Simulation summary

Formula, Symmetry, Case, Method, Remark, Result
h-boron nitride, #194, La_B, HSE06 hybrid DFT, this charge state isn't settled, "r_min(La–N), charge state q = -2 2.31 Å; off-center displacement of La (charge state -2) 1.27 Å"
Ta3N5, Cmcm, "La on Ta's site, on the 8f site with 6 N neighbours at a mean 2.09 Å", DD-RSH-CAM, -, "r_min(La–N), charge state q = +4 2.18 Å; off-center displacement of La (charge state +4) 1.74 Å; r_min(La–N), charge state q = 0 2.34 Å; off-center displacement of La (charge state 0) 0.52 Å; r_min(La–N), charge state q = -2 2.19 Å; off-center displacement of La (charge state -2) 0.28 Å"
GaAl7N8, Cm, "La on Ga's site, an ordered alloy", HSE06 hybrid DFT, -, "r_min(La–N), charge state q = +1 2.24 Å; off-center displacement of La (charge state +1) 0.18 Å; r_min(La–N), charge state q = 0 2.25 Å; off-center displacement of La (charge state 0) 0.01 Å"